DFT results

With PBE0-D3(BJ)//ωB97X-D3(BJ), we obtain for the gas-phase DEA channel Fe(CO)3 + e⁻ → Fe(CO)2⁻ + CO (remark: not checked against measurements; a ground state's spin is unsure) a thermochemical threshold energy at 0 K of 0.47 eV. With LC-ωPBE-D3(BJ)/SMD//B3LYP-D4 with no outer waters, we obtain for the aqueous conversion of [Ti(C6H5O7)(OH)(H2O)2] (distorted octahedral, singlet, ligand bound by 1 alcohol O and 2 carboxyl O, protonated at carboxyl O) to [Ti(C6H6O7)(OH)2(H2O)2] (octahedral, singlet, ligand bound by 1 alcohol O and 1 carboxyl O, protonated at carboxyl O ×2) (balanced by liquid water; ligand, in any protonation state: citrate) (remark: not checked against measurements) a standard Gibbs energy change at 25 °C of 19.3 kJ/mol. Calculations on the reaction Si-O + HF → Si-F + H-O of one molecule with one Si-O bond in amorphous Hf2Si2O5N2 (at one 1.6 Å bond picked for a low transition state, with the attacked Si bonded to 3 O and 1 N, and the leaving O to 1 Si and 1 Hf at an angle of 137° to the bond) with r²SCAN+rVV10 (remark: not checked against measurements; a learned potential made the glass; other bonds change too; the search is unsure in glasses with a metal) yield an energy of the molecule beside the bond before it reacts (relative to the free gas and the empty glass) of -0.59 eV. Calculations on the reaction SiI3CH3* → CH3* + SiI3* on Si-terminated C49-TiSi2(021) (axes a < c < b) with harmonic transition-state theory on optB88-vdW//rev-vdW-DF2 (remark: the same calculation in rev-vdW-DF2 missed its lab check on barriers; the surface itself rearranges; an adsorbate has partly split; a lower path, on which other bonds change too, may exist; only an estimate, as no saddle converged) yield a log10 of the backward rate constant in s⁻¹ (300 °C, per site at unit coverages) of -1.5. With DFT (r2SCAN), we obtain for (Mg, Nb)-codoped w-GaN with Mg on 25% and Nb on 12.5% of cation sites (zero pressure, single Ga30Mg12Nb6N48 SQS realization, lowest switching path found with all atoms free to move independently, 48 f.u.) (remark: not checked against measurements) a switching barrier of 74.2 meV per formula unit. Calculations on an isolated Ru adatom at the B-type step of Ru(0001), triangular microfacet, with every third step-edge site occupied by Sb with RPBE (remark: the same calculation in r2SCAN+rVV10 missed its lab check on metal adatoms; the adatom is metastable, as it's lower once it enters or rearranges the surface; functionals disagree on its spin; the added element's arrangement is assumed) yield an adsorption energy at the step's foot, from the free atom (negative if bound) of -5.135 eV. With ωB97X-D3(BJ), we obtain for gaseous Ni(PF3)4 (name: tetrakis(trifluorophosphine)nickel) a zero-point energy of 1.176 eV. Calculations on a free-standing (111) film of 5 cation layers cut from polar orthorhombic (Pca21) ZrO2 (polar axis c, with 2 × (F⁻ added on the positive face and O replaced by F on the negative face) per 46 Å² cell) with r²SCAN+rVV10 (remark: not checked against measurements) yield an energy of the crystal that it was cut from relative to the bulk monoclinic (P21/c) phase of 34.8 meV per cation, a vacuum level at the polarization's positive face minus that at its negative face of 0.01 eV and a change in ionisation energy from the bare film (from the bulk band edge, mean of both faces) of -0.82 eV. Calculations on an O atom (bonded to C and Hf; one of 4 alike) of gaseous tetraisopropoxohafnium (Hf(OiPr)4) (isolated gas-phase molecule) with r²SCAN+rVV10 yield a bond length O-C of 1.40 Å and a bond length O-Hf of 1.92 Å. Calculations on interstitial Ta in monoclinic HfO2 (P21/c) (charge 0, spin 1/2, about C1 symmetry) with DD-PBE0 on HSE06 geometries yield a net spin on all the Hf atoms of 0.37 electrons, a net spin on all the O atoms of 0.27 electrons and a net spin on all the Ta atoms of 0.37 electrons. Calculations on 3-atom W cluster on clean Ge(100), p(2×2) asymmetric-dimer reconstruction (lowest-energy isomer located, incl. any surface reaction) with rev-vdW-DF2 (remark: the same calculation in r2SCAN+rVV10 missed its lab check; may include a change of the surface itself; an atom lies within the surface; it reacts with the surface, and a lower structure may well be missing) yield a binding energy per atom against isolated adatoms (positive if bound) of 1.00 eV, an energy per atom relative to the bulk metal of 1.63 eV and a binding energy per atom against free atoms (positive if bound) of 7.10 eV. Calculations on the SiICH2CHCH2* → SiCH2CHCH2* + I* reaction on CoSi2(111) with non-spin-polarized r²SCAN+rVV10//rev-vdW-DF2 in VASP (remark: the same calculation in rev-vdW-DF2 missed its lab check; these minima needn't be the lowest) yield a forward barrier from the local minimum just before the transition state of 0.143 eV and a reverse barrier from the local minimum just after the transition state of 0.032 eV. Calculations on a Zn interstitial defect (Zn_i) in HfZrO4 (P21) (ordered alloy) with r²SCAN with HSE06 band edges (remark: a lower state may be missing) yield a zero phonon line (hole capture at charge 0) of 3.96 eV, a relaxation energy (hole capture at charge 0) of 1.18 eV, a mean phonon energy (hole capture at charge 0) of 59 meV, a lower bound on the Huang Rhys factor (hole capture at charge 0) of 20.1, a classical barrier to nonradiative capture (hole capture at charge 0) of 1.63 eV and an emission width at 300 K (hole capture at charge 0) of 0.69 eV. Calculations on one Ru atom in Pd(111) (substitutional site, top surface layer) with BEEF-vdW on rescaled rev-vdW-DF2 geometries (remark: the same calculation in rev-vdW-DF2 missed its lab check on pure metals; magnetic, but relaxed without spin) yield a substitution energy (Ru taken from solid Ru, Pd returned to solid Pd) of 1.05 eV and a segregation energy (from the like site 4.5 Å deep, negative if this site is favored) of 0.45 eV. Calculations on the reaction O-H* + RuO4 → O-RuO3(OH)* on Cu2O(100) model of the Cu native oxide, with 5.6 bridging OH sites per nm² (at a gas pressure of 10 Pa, in a 1.43 nm² simulation cell) with transition-state theory on optB88-vdW//r²SCAN+rVV10 (remark: r2SCAN+rVV10 missed its lab check on sticking probabilities; a lower path may exist; a structure isn't fully relaxed; an electron probably moves on adsorption; its electronic state is in doubt; the path was followed in a higher electronic state; the product can fall back, so it assumes a further step that takes 1 s) yield a log10 of the net rate per site in s⁻¹, ignoring competing reactions (150 °C) of -5.5, a log10 of the net rate per site in s⁻¹, ignoring competing reactions (250 °C) of -4.7, a log10 of the net rate per site in s⁻¹, ignoring competing reactions (350 °C) of -4.3 and a log10 of the net rate per site in s⁻¹, ignoring competing reactions (450 °C) of -4.7. Calculations on a Li atom occupying an Al lattice site (Li_Al) in cubic AlAs (q = -2, n_def = 1 × 10²⁰ cm⁻³, no scattering by free carriers) with PBEsol (partly with r²SCAN force constants) + T-matrix and Boltzmann transport (remark: the same calculation in r2SCAN missed its lab check on dopants that give free carriers; the change in the bonds probably reaches beyond the atoms calculated) yield a mean phonon-defect scattering rate from the mass change alone (0.5 THz) of 0.0014 ns⁻¹, a mean phonon-defect scattering rate from the mass change alone (1 THz) of 0.025 ns⁻¹, a mean phonon-defect scattering rate from the mass change alone (1.5 THz) of 0.15 ns⁻¹, a mean phonon-defect scattering rate from the mass change alone (2 THz) of 0.78 ns⁻¹, a mean phonon-defect scattering rate from the mass change alone (3 THz) of 6.9 ns⁻¹ and a mean phonon-defect scattering rate from the mass change alone (4 THz) of 9.4 ns⁻¹.